Calculated properties

Calculations on thermal ALD Ni from Ni(Me-amd)2 with successive O2 and NH3 exposures on Ni(111) (doses: 10 Pa for 2 s then 100 Pa for 10 s then 100 Pa for 10 s, with 5 s purges, Me-amd: N,N'-dimethylacetamidinate) with a mean-field microkinetic model on RPBE//rev-vdW-DF2 (worse than guessing on published processes) (remark: this model missed its lab check; the model has no sink for the precursor's carbon, so any that stays limits growth; saturation is unsure, as dense layers rebuild the surface; no growth of Ni, with solid NiO favoured; that may be false, as this functional puts deposition too far uphill) yield a net Ni GPC at 100 °C of 0.00 atoms/nm² and a net Ni GPC at 200 °C of 0.00 atoms/nm².
Calculations on thermal ALD of NiSi with a Ni(PF3)4 half-cycle followed by a SiH3Cl half-cycle on Ni/Si-terminated NiSi(010), axis setting b < a < c (doses: 10 Pa for 2 s then 100 Pa for 10 s, with 5 s purges) with a mean-field microkinetic model on rev-vdW-DF2 (worse than guessing on published processes) (remark: this model missed its lab check; no growth of NiSi; that may be false, as this functional puts deposition too far uphill) yield a net Ni GPC at 400 °C of 0.00 atoms/nm² and a net Si GPC at 400 °C of 0.00 atoms/nm².
With a mean-field microkinetic model on optB88-vdW//rev-vdW-DF2 (worse than guessing on published processes), we obtain for AB-type thermal ALD of Ni2Si (A = Ni(CO)4, B = SiH3CH3) on the Ni-terminated δ-Ni2Si(100) surface in the b < a < c cell setting (doses: 10 Pa for 2 s then 100 Pa for 10 s, with 5 s purges) (remark: this model missed its lab check; growth from the precursor alone may be false; the model has no sink for the precursor's carbon, so any that stays limits growth; saturation is unsure, as dense layers rebuild the surface; unlimited, CVD-like growth from an endless supply of gas, with solid C favoured) a net Ni GPC at 100 °C of 5600 atoms/nm².